Computed values

We ran r2SCAN meta-GGA on orthorhombic antiperovskite Sr3SiO (under +2.25% shear between [010] and [001]) and found that its mean distance to the nearest neighbour is 2.683 Å, its shortest distance from Sr to its first shell of neighbours is 2.554 Å and its longest distance from Sr to its first shell of neighbours is 2.573 Å.
We ran r2SCAN meta-GGA on MgIrSn2 (Cmcm) (+3% uniaxial strain along [001], other dimensions held) and found that its mean distance to the nearest neighbour is 2.769 Å, its shortest distance from Ir to its first shell of neighbours is 2.752 Å and its longest distance from Ir to its first shell of neighbours is 2.931 Å.
When cubic TaNaO3 (Pm-3m, #221) (cell parameters taken from NaUO3) is calculated with DFT (PBEsol), the mean distance to the nearest neighbour is 2.303 Å and the mean distance from the Ta site to its 6 nearest neighbours is 2.127 Å.
We ran r2SCAN meta-GGA on cubic NiCuCoTi (F-43m, #216) (cell parameters taken from TiCoCuAl) (remark: doubtful) and found that its mean distance to the nearest neighbour is 2.546 Å and its mean distance from the Ni site to its 8 nearest neighbours is 2.546 Å.